Formula & Symmetry & Case & Method & Remark & Result \\
\hline
Mn₃Sn(0001) surface & P6₃/mmc, #194 & 6.5 Å film & DFT (PBE) & - & average nearest-neighbor distance 2.701 angstrom; film thickness t from the outermost nuclear positions 5.059 angstrom; shortest nearest-neighbor distance 2.681 angstrom \\
ordered Ti₀.₅Zr₀.₅O₂ & I4̄m2, #119 & - & DFT (PBE) & - & frequency of the highest optical mode at Γ in the computed cell 809.3 cm^-1 \\
stishovite (silica) & - & (110)-oriented surface, 8.9 Å film & DFT (PBEsol) & - & average nearest-neighbor distance 1.734 angstrom; film thickness t from the outermost nuclear positions 8.257 angstrom; shortest nearest-neighbor distance 1.675 angstrom \\
C₃Hf₂Ti & P2/m, #10 & vanadium incorporated on the Ti sublattice, 1 in 4 & r2SCAN meta-GGA & - & substitutional energy 1.4 eV \\
Zn4TeSe3 & P-43m & P substituting for Te, 1 in 4 & DFT (PBE) & - & calculated largest energy gap near the Fermi level 1.060 eV; calculated E_gap (HOMO-LUMO) 0.000 eV \\
C₆Ti₅W & P1̄, #2 & Cl incorporated on the C sublattice (next to 4 Ti and 2 W), 1 in 18 & r2SCAN meta-GGA & doubtful: it includes the strain energy of another functional's geometry & substitutional energy 1.4 eV \\
In2SeS & P-3m1 & - & r2SCAN+D3(BJ) & - & conduction-band effective mass 0.14 m0 \\
CHfNW & P3m1, #156 & - & SevenNet-0 (machine-learned potential) & - & bulk modulus K 348 GPa \\
O₈RuTaZr₂ & Imm2, #44 & - & SevenNet-0 (machine-learned potential) & - & GH 61.69 GPa; E_VRH 167.2 GPa; frequency of the highest optical mode at Γ in the computed cell 702.5 cm^-1; Poisson's ratio (Voigt–Reuss–Hill average) 0.355; polycrystalline longitudinal sound velocity 6.456 km s⁻¹; aggregate shear-wave velocity VS 3.061 km s⁻¹ \\
Ga₂InO₆Sc & R3, #146 & - & r2SCAN meta-GGA & - & calculated electronic band gap 3.6 eV \\
NiPtRu₂(112̄0) surface & P3m1, #156 & 8.1 Å film & DFT (PBEsol) & - & electron work function 4.8 eV \\
ClHg₂P₃(001) surface & C2/c, #15 & 15.0 Å film & DFT (PBE) & doubtful: it includes the strain energy of another functional's geometry & surface energy γ 0.6 J m-2 \\
ordered Cd₀.₆Zn₀.₄S₀.₆Te₀.₃Se₀.₁ & P1, #1 & - & DFT (PBE) & doubtful: it includes the strain energy of another functional's geometry & heat of formation -0.5 eV per atom \\
HfTaTe₄ & P2/m, #10 & Bi incorporated on the Te sublattice (next to 2 Hf and 1 Ta), 1 in 16 & r2SCAN+rVV10 & doubtful: the cells may differ in a second way, such as a distortion that only some of them made, so their differences needn't come from the stated change & electronic density of states near the Fermi level (within about 0.4 eV) 0.413 states/eV per atom \\
MnFeNi2 & P4/mmm & - & MEAM (force field) & - & elastic constant C44 79.38 GPa; Poisson's ratio (Voigt–Reuss–Hill average) 0.326 \\
Al₂Zn(101̄0) surface & P3̄m1, #164 & 14.5 Å film & PBE+D3 & - & electronic density of states near the Fermi level (within about 0.2 eV) 0.335 states/eV per atom \\